Calculated properties

compound; symmetry; theory; remark; result
K2SnCl4·H2O; Pnma, no. 62; r²SCAN with spin–orbit coupling; -; r2SCAN gap with the coupling 4.09 eV
Cs2K3NiAs2; P63/mmc; DFT-HSE06; -; sizes of the largest moments within atomic spheres (Ni) 0.92 μB
Ca3Fe2W2O12; Pm, no. 6; DFT-HSE06; -; "calculated least direct gap 3.42 eV; calculated band gap with spin-orbit coupling 3.35 eV"
La2RhIr3Si4; P-4m2; DFT-r2SCAN; -; "mean Bader charge (La) 1.61 e; mean Bader charge (Rh) -0.79 e; mean Bader charge (Ir) -1.79 e; mean Bader charge (Si) 0.74 e"
Ba2SiS4; P21/m; r²SCAN+rVV10; -; "bulk over shear modulus 1.77; longitudinal sound speed 3.99 km/s; transverse sound speed 2.27 km/s; mean sound speed 2.52 km/s; Debye temperature 251 K; minimum lattice thermal conductivity 0.53 W/(m K)"
LaNi2Pt; R-3m, no. 166; DFT-r2SCAN; -; "interband ε2 (0.5 eV) 33; interband ε2 (0.75 eV) 24; interband ε2 (1 eV) 29; interband ε2 (1.25 eV) 21; interband ε2 (1.5 eV) 14; interband ε2 (2 eV) 17"
Ga2Te5; Cc, no. 9; r²SCAN+rVV10; -; elastic constant (C46) 0.0 GPa
AgAu6Zn5; Cmmm; DFT-r2SCAN; -; "colour CIELAB (L*) 86; colour CIELAB (a*) 8; colour CIELAB (b*) 3; colour CIELAB (C*) 9"
Mg3Sn5; Cmmm; DFT-r2SCAN; -; resistivity times mean free path along worst axis 13.6 ×10⁻¹⁶ Ω m²
AgBiSF2; Cmcm, no. 63; DFT-HSE06; -; calculated band gap 3.19 eV
MgScHf2N4; Imma, no. 74; DFT-r2SCAN; -; "interband ε2 (3 eV) 0.65; interband ε2 (5 eV) 3.6"
Sr2PdO3; Immm; DFT-r2SCAN; -; "mean Bader charge (Sr) 1.57 e; mean Bader charge (Pd) 0.73 e; mean Bader charge (O) -1.29 e"
LaBi3Ti3O12; Pc, no. 7; DFT-r2SCAN; -; "electrons per atom (filled shells, Bi 6p) 1.3; band centre from the valence band top (filled shells, Bi 6p) -3.53 eV; electrons per atom (filled shells, Ti 3d) 2.0; band centre from the valence band top (filled shells, Ti 3d) -3.10 eV; electrons per atom (filled shells, O 2p) 4.9; band centre from the valence band top (filled shells, O 2p) -2.33 eV"
BaCaFeF7; P2/c; r²SCAN+U; -; elastic constant (C46) 1.2 GPa
La3Au4Zn4; Immm, no. 71; DFT-r2SCAN; -; bulk modulus 82 GPa
DyAs; Fm-3m, no. 225; DFT-r2SCAN; metallic, and in good metals electrons carry most of the heat; "electronic thermal conductivity by Wiedemann Franz at 300 K 25 W/(m K); bulk over shear modulus 1.41; longitudinal sound speed 4.50 km/s; transverse sound speed 2.72 km/s; mean sound speed 3.00 km/s; Debye temperature 308 K; minimum lattice thermal conductivity 0.66 W/(m K)"